Computed values

CsCl-type LaIn (Pm-3m) was studied in GGA-PBEsol, where its density equals 7.131 g/cm³, its mean distance to the nearest neighbour equals 3.373 Å, its lattice constant a equals 3.895 Å and its mean distance from the In site to its 8 nearest neighbours equals 3.373 Å. Measurements on it find a = 3.985 Å (CsCl type, 298 K).
tetragonal Cr2NiZn (P4/mmm, tetragonal) was studied in GGA-PBEsol (remark: not the ground state), where its density equals 7.796 g/cm³, its mean distance to the nearest neighbour equals 2.479 Å, its lattice constant a equals 2.875 Å, its lattice constant c equals 5.879 Å and its mean distance from the Cr site to its 14 nearest neighbours equals 2.675 Å.
Within GGA-PBEsol, tetragonal WMoSe6 (P4/mmm, tetragonal) is found to have a density of 5.353 g/cm³, a mean distance to the nearest neighbour of 2.442 Å, a lattice constant a of 4.888 Å, a lattice constant c of 9.785 Å and a mean distance from the Se site to its 2 nearest neighbours of 2.445 Å.
Within rVV10, hexagonal WSTe (P-6m2, hexagonal) is found to have a density of 8.547 g/cm³, a mean distance to the nearest neighbour of 2.611 Å, a lattice constant a of 3.389 Å, a lattice constant c of 13.42 Å and a mean distance from the W site to its 6 nearest neighbours of 2.611 Å.
Within PBE+D3(BJ), SbNbBi2F2 (P-6m2) is found to have a density of 9.059 g/cm³, a mean distance to the nearest neighbour of 2.774 Å, a lattice constant a of 3.261 Å, a lattice constant c of 13.35 Å and a mean distance from the F site to its 3 nearest neighbours of 2.517 Å.
ScGaN2 (P-4m2) was studied in GGA-PBEsol, where its density equals 4.625 g/cm³, its mean distance to the nearest neighbour equals 2.005 Å, its lattice constant a equals 3.310 Å, its lattice constant c equals 4.676 Å and its mean distance from the Sc site to its 4 nearest neighbours equals 2.071 Å.
luzonite-type In3GaAs4 (P-43m, cubic) (ε_biax = +1.5% in the (001) plane) was studied in GGA-PBEsol, where its density equals 5.464 g/cm³, its mean distance to the nearest neighbour equals 2.551 Å, its shortest distance from Ga to its first shell of neighbours equals 2.498 Å, its longest distance from Ga to its first shell of neighbours equals 2.498 Å and its strain normal to the (001) plane equals -1.738 %.
Within GGA-PBEsol, Al4P3As (Cm) is found to have a density of 2.723 g/cm³, a mean distance to the nearest neighbour of 2.376 Å, a lattice constant a of 12.94 Å, a lattice constant b of 3.904 Å, a lattice constant c of 6.760 Å and a β of the conventional cell of 100.0 °.
Within GGA-PBE, orthorhombic In2Sc4GaN7 (Imm2, orthorhombic) is found to have a density of 5.820 g/cm³, a mean distance to the nearest neighbour of 2.234 Å, a lattice constant a of 3.217 Å, a lattice constant b of 4.587 Å, a lattice constant c of 22.32 Å and a mean distance from the Ga site to its 6 nearest neighbours of 2.235 Å.
Within GGA-PBE, TaNbN2 (P-6m2) (P-6m2 order with 62% unlike pairs) is found to have a density of 11.46 g/cm³, a mean distance to the nearest neighbour of 2.235 Å, a lattice constant a of 5.912 Å and a lattice constant c of 5.782 Å.
Within GGA-PBEsol, tetragonal YSc4AlN6 (P4mm, tetragonal) is found to have a density of 4.602 g/cm³, a mean distance to the nearest neighbour of 2.146 Å, a lattice constant a of 3.192 Å, a lattice constant c of 13.45 Å and a mean distance from the Al site to its 5 nearest neighbours of 2.186 Å.
Within r2SCAN+D3(BJ), monoclinic Bi2As4SeTe8 (Cm, monoclinic) is found to have a density of 6.758 g/cm³, a mean distance to the nearest neighbour of 2.829 Å, a lattice constant a of 21.64 Å, a lattice constant b of 4.132 Å, a lattice constant c of 11.11 Å and a β of the conventional cell of 116.0 °.